Simulation summary

| Compound | System | Functional | Remark | Transition-state energy (relative to the separated reactants) [eV] | Shift of the transition-state energy by the inhibitor (inhibited less uninhibited surface, each at its best site) [eV] |
|---|---|---|---|---|---|
| bare TiN(100) | reaction Ru(tmm)(CO)3 → Ru(tmm)(CO)2* + CO* (Ru(tmm)(CO)3 = tricarbonyl(trimethylenemethane)ruthenium) at a full inhibitor layer of 1-hexyne (bound by BuCCH → C6H9* + ½ H2; 5.6 per nm²), less one molecule per cell,, 1.78 nm² cell | optB88-vdW//r²SCAN+rVV10 | not checked against measurements; from a constrained structure, not a true saddle; the top may be a constrained point on the way into the layer | -0.03 | 0.54 |
| amorphous HfO2 with 6.7 OH/nm² | reaction O-H* + Y(MeCp)3 → O-Y(MeCp)2* + MeCpH (Y(MeCp)3 = tris(methylcyclopentadienyl)yttrium) at a full inhibitor layer of butanethiol (bound by BuSH + OH* → C4H9S* + H2O; 3.3 per nm²), surface cell area 1.19 nm² | HSE06-D3(BJ)//r²SCAN+rVV10 | not checked against measurements; a spectator ligand has slipped on or left its metal; a surface atom is drawn up, over an unknown barrier; an unconfirmed saddle; one patch of a glass that a learned potential made | 1.31 | 2.35 |